Simulation summary

When gaseous SO2 (name: sulfur dioxide) is calculated with binary-encounter-Bethe (BEB) theory on G0W0 levels//ωB97X-D3(BJ) (remark: not checked against measurements), the total ionisation cross section σ_ion for 15 eV electrons is 0.272 Å², the total ionisation cross section σ_ion for 20 eV electrons is 1.22 Å², the total ionisation cross section σ_ion for 30 eV electrons is 3.03 Å², the total ionisation cross section σ_ion for 50 eV electrons is 4.82 Å², the total ionisation cross section σ_ion for 70 eV electrons is 5.44 Å² and the total ionisation cross section σ_ion for 100 eV electrons is 5.59 Å². We ran binary-encounter-Bethe (BEB) theory on G0W0 levels//ωB97X-D3(BJ) on gaseous CHF2CF2CH2F (name: 1,1,2,2,3-pentafluoropropane) (remark: not checked against measurements) and found that its total ionisation cross section σ_ion for 15 eV electrons is 0.139 Å², its total ionisation cross section σ_ion for 20 eV electrons is 1.44 Å², its total ionisation cross section σ_ion for 30 eV electrons is 4.97 Å², its total ionisation cross section σ_ion for 50 eV electrons is 9.01 Å², its total ionisation cross section σ_ion for 70 eV electrons is 10.7 Å² and its total ionisation cross section σ_ion for 100 eV electrons is 11.5 Å². We ran binary-encounter-Bethe (BEB) theory on G0W0 levels//ωB97X-D3(BJ) on gaseous SiMeF3 (name: trifluoro(methyl)silane) (remark: not checked against measurements) and found that its total ionisation cross section σ_ion for 15 eV electrons is 0.0876 Å², its total ionisation cross section σ_ion for 20 eV electrons is 1.29 Å², its total ionisation cross section σ_ion for 30 eV electrons is 4.04 Å², its total ionisation cross section σ_ion for 50 eV electrons is 6.90 Å², its total ionisation cross section σ_ion for 70 eV electrons is 7.99 Å² and its total ionisation cross section σ_ion for 100 eV electrons is 8.38 Å². We ran binary-encounter-Bethe (BEB) theory on G0W0 levels//ωB97X-D3(BJ) on gaseous CrOF3 (name: trifluorooxochromium) (remark: not checked against measurements) and found that its total ionisation cross section σ_ion for 15 eV electrons is 0.0582 Å², its total ionisation cross section σ_ion for 20 eV electrons is 1.17 Å², its total ionisation cross section σ_ion for 30 eV electrons is 3.58 Å², its total ionisation cross section σ_ion for 50 eV electrons is 6.21 Å², its total ionisation cross section σ_ion for 70 eV electrons is 7.36 Å² and its total ionisation cross section σ_ion for 100 eV electrons is 7.97 Å². We ran binary-encounter-Bethe (BEB) theory on G0W0 levels//ωB97X-D3(BJ) on gaseous SF3Cl (name: chlorotrifluorosulfur) (remark: not checked against measurements) and found that its total ionisation cross section σ_ion for 15 eV electrons is 0.371 Å², its total ionisation cross section σ_ion for 20 eV electrons is 1.85 Å², its total ionisation cross section σ_ion for 30 eV electrons is 4.78 Å², its total ionisation cross section σ_ion for 50 eV electrons is 7.85 Å², its total ionisation cross section σ_ion for 70 eV electrons is 8.98 Å² and its total ionisation cross section σ_ion for 100 eV electrons is 9.34 Å². When gaseous ZrF2(OH)2 (name: difluorodihydroxozirconium) is calculated with binary-encounter-Bethe (BEB) theory on G0W0 levels//ωB97X-D3(BJ) (remark: not checked against measurements), the total ionisation cross section σ_ion for 15 eV electrons is 0.542 Å², the total ionisation cross section σ_ion for 20 eV electrons is 2.51 Å², the total ionisation cross section σ_ion for 30 eV electrons is 5.58 Å², the total ionisation cross section σ_ion for 50 eV electrons is 8.73 Å², the total ionisation cross section σ_ion for 70 eV electrons is 9.99 Å² and the total ionisation cross section σ_ion for 100 eV electrons is 10.4 Å².